{"compound": "tetragonal Ru2NiB2", "space_group": "P4/mbm, no. 127", "system": "Cu_Ru center, site fraction 1/16", "method": "HSE06", "near-Fermi-level density of states (DOS, window half-width ≈ 0.4 eV) [states/eV per atom]": 0.409}
{"compound": "rhombohedral YPdAu4", "space_group": "R3m, no. 160", "system": "Pt_Pd center, 12.5% Pt substitution", "method": "r2SCAN", "near-Fermi-level density of states (DOS, window half-width ≈ 0.4 eV) [states/eV per atom]": 0.401}
{"compound": "HfZr2AlC", "space_group": "Cmc21", "method": "PBEsol", "near-Fermi-level density of states (DOS, window half-width ≈ 0.4 eV) [states/eV per atom]": 0.677, "mixing energy relative to Zr3AlC and Hf3AlC in the Cmcm structure [meV per atom]": 0.588}
{"compound": "Nb8MoRh7", "space_group": "Cmmm", "system": "far pair", "method": "HISS", "near-Fermi-level density of states (DOS, window half-width ≈ 0.4 eV) [states/eV per atom]": 0.582}
{"compound": "anti-rutile Ti2N", "system": "Hf_Ti center, 12.5% Hf substitution", "method": "TM", "near-Fermi-level density of states (DOS, window half-width ≈ 0.4 eV) [states/eV per atom]": 0.489}
{"compound": "monoclinic Co3CuAl3", "space_group": "Cm, no. 8", "method": "PBEsol", "remark": "doubtful", "near-Fermi-level density of states (DOS, window half-width ≈ 0.4 eV) [states/eV per atom]": 0.729, "spin polarisation near the Fermi level [%]": -27.60, "largest local magnetic moment (spin contribution) [μ_B]": 1.696}
{"compound": "Sc2AsSe", "space_group": "P4/mmm", "system": "neutral As-on-Se antisite, 32-atom cell", "method": "LDA", "near-Fermi-level density of states (DOS, window half-width ≈ 0.4 eV) [states/eV per atom]": 0.381}
{"compound": "tetragonal La2RhNiB2N2", "space_group": "P-4m2, no. 115", "method": "r2SCAN", "near-Fermi-level density of states (DOS, window half-width ≈ 0.4 eV) [states/eV per atom]": 0.290}
{"compound": "tetragonal SrIrSi", "space_group": "P4/nmm, no. 129", "system": "v_Sr^× center, 24-atom simulation cell", "method": "optB88-vdW", "near-Fermi-level density of states (DOS, window half-width ≈ 0.4 eV) [states/eV per atom]": 0.499}
{"compound": "Nb2Mo16C9", "space_group": "C2", "system": "middle pair", "method": "r2SCAN+rVV10", "near-Fermi-level density of states (DOS, window half-width ≈ 0.4 eV) [states/eV per atom]": 0.569, "pair binding energy (negative = bound) [eV]": -0.026}
{"compound": "delta-Al3Ni2", "space_group": "P-3m1", "system": "Pt substituting for Ni, 1 in 12", "method": "PBEsol", "near-Fermi-level density of states (DOS, window half-width ≈ 0.4 eV) [states/eV per atom]": 0.289}
{"compound": "tetragonal SrScPd2Al", "space_group": "I-4m2, no. 119", "system": "Sn_Al center, site fraction 1/5", "method": "r2SCAN+SOC", "near-Fermi-level density of states (DOS, window half-width ≈ 0.4 eV) [states/eV per atom]": 0.675}